Calculated properties

Within HSE06 + SOC, electrons in InCl3 (C2/m) is found to have a highest power factor normalised by the relaxation time at 300 K of 4.4 ×10¹⁰ W/(m K² s), a highest power factor normalised by the relaxation time at 600 K of 11 ×10¹⁰ W/(m K² s) and a highest power factor normalised by the relaxation time at 900 K of 17 ×10¹⁰ W/(m K² s).
Within r2SCAN + SOC, electrons as charge carriers in Hg4BeSe5 (I-4) (remark: The undoped crystal's own electrons and holes change the coefficient by 10 μV/K or more up to 10¹⁸ per cm³ at 600 K and up to 10¹⁹ at 900 K, and the second set's often at heavier doping and lower temperature too. Those values hang on the gap, and on giving electrons and holes the same relaxation time. r2SCAN usually makes a gap too narrow. HSE06 gives these bands a gap of 0.50 eV) is found to have a highest power factor normalised by the relaxation time at 300 K of 0.51 ×10¹⁰ W/(m K² s), a highest power factor normalised by the relaxation time at 600 K of 1.9 ×10¹⁰ W/(m K² s) and a highest power factor normalised by the relaxation time at 900 K of 3.9 ×10¹⁰ W/(m K² s).
Within r2SCAN + SOC, hole carriers in tin monoxide (Pmn2_1) is found to have a highest power factor normalised by the relaxation time at 300 K of 8.6 ×10¹⁰ W/(m K² s), a highest power factor normalised by the relaxation time at 600 K of 21 ×10¹⁰ W/(m K² s) and a highest power factor normalised by the relaxation time at 900 K of 42 ×10¹⁰ W/(m K² s).
Within HSE06 + SOC, hole carriers in MgBe2Se3 (Cc) is found to have a (PF/τ)_max (300 K, abs(S) ≥ 100 μV/K) of 7.8 ×10¹⁰ W/(m K² s).
Within HSE06 + SOC, hole carriers in triclinic calcium arsenate fluoride apatite (remark: The holes are so heavy that they may hop rather than move in bands, which the calculation assumes) is found to have a highest power factor normalised by the relaxation time at 300 K of 3.1 ×10¹⁰ W/(m K² s), a highest power factor normalised by the relaxation time at 600 K of 4.2 ×10¹⁰ W/(m K² s) and a highest power factor normalised by the relaxation time at 900 K of 4.1 ×10¹⁰ W/(m K² s).
Holes in ThNCl (P4/nmm) was studied in HSE06 + SOC, where its highest power factor normalised by the relaxation time at 300 K equals 35 ×10¹⁰ W/(m K² s), its highest power factor normalised by the relaxation time at 600 K equals 65 ×10¹⁰ W/(m K² s) and its highest power factor normalised by the relaxation time at 900 K equals 83 ×10¹⁰ W/(m K² s).
Hole carriers in Mg3TiO2(BO3)2 (Pmc2_1) was studied in HSE06 + SOC (remark: The holes are so heavy that they may hop rather than move in bands, which the calculation assumes), where its highest power factor normalised by the relaxation time at 300 K equals 11 ×10¹⁰ W/(m K² s), its highest power factor normalised by the relaxation time at 600 K equals 12 ×10¹⁰ W/(m K² s) and its highest power factor normalised by the relaxation time at 900 K equals 11 ×10¹⁰ W/(m K² s).
Electrons as charge carriers in HZO (P2_1/c) was studied in HSE06 + SOC, where its highest power factor normalised by the relaxation time at 300 K equals 27 ×10¹⁰ W/(m K² s), its highest power factor normalised by the relaxation time at 600 K equals 76 ×10¹⁰ W/(m K² s) and its highest power factor normalised by the relaxation time at 900 K equals 110 ×10¹⁰ W/(m K² s).